## rhombohedral Ni<sub>3</sub>S<sub>2</sub>, (0001) biaxial strain, ε = -1.5%
GGA-PBE results
lowest Γ-point phonon frequency excluding acoustic modes (imaginary reported as negative): 193.2 cm^-1

## alpha-cristobalite-like CO<sub>2</sub>, (001) biaxial strain, ε = -1.2%
GGA-PBEsol results
lowest Γ-point phonon frequency excluding acoustic modes (imaginary reported as negative): 168.6 cm^-1
average high-frequency dielectric constant: 3.318
polarization-averaged long-wavelength refractive index: 1.821
birefringence (n<sub>e</sub> − n<sub>o</sub>): 0.018
experiment: unstrained CO2 (solid, Pa-3): refractive index 1.41 (at 589 nm)

## ordered Zr<sub>0.4</sub>Ti<sub>0.6</sub>N (space group C2/m)
MACE-MPA-0 (machine-learned potential) results
lowest Γ-point phonon frequency excluding acoustic modes (imaginary reported as negative): 114.2 cm^-1

## Hf3SnS8 (space group I-42m)
PET-OMAD-S (machine-learned potential) results
lowest Γ-point phonon frequency excluding acoustic modes (imaginary reported as negative): 58.69 cm^-1

## PbSe (space group Cmcm)
GFN1-xTB (tight binding) results
remark: doubtful: it relaxed to a cell whose proportions differ from the given one's by over 8%
lowest Γ-point phonon frequency excluding acoustic modes (imaginary reported as negative): 25.59 cm^-1

## Ag3In (space group P-3m1), +2.4% biaxial strain in the (0001) plane
r²SCAN results
lowest Γ-point phonon frequency excluding acoustic modes (imaginary reported as negative): 48.77 cm^-1

## CuAl<sub>2</sub>CGe (space group P3m1)
PET-OMAD-S (machine-learned potential) results
lowest Γ-point phonon frequency excluding acoustic modes (imaginary reported as negative): 97.42 cm^-1

## NiAl7 (space group I4/mmm), +2.4% biaxial strain in the (001) plane
PET-OMAD-S (machine-learned potential) results
lowest Γ-point phonon frequency excluding acoustic modes (imaginary reported as negative): 52.77 cm^-1

## GaSbSe<sub>2</sub>Te (space group R3m)
PBE+D3(BJ) results
lowest Γ-point phonon frequency excluding acoustic modes (imaginary reported as negative): 39.71 cm^-1

## Sb<sub>2</sub>SeTe<sub>2</sub>, freestanding sheet
GGA-PBE results
lowest Γ-point phonon frequency excluding acoustic modes (imaginary reported as negative): 41.92 cm^-1

## TaWCSi (space group R3m)
GGA-PBE results
lowest Γ-point phonon frequency excluding acoustic modes (imaginary reported as negative): 122.5 cm^-1

## LiZnF<sub>3</sub> (space group Pnma)
SevenNet-0 (machine-learned potential) results
lowest Γ-point phonon frequency excluding acoustic modes (imaginary reported as negative): -54.93 cm^-1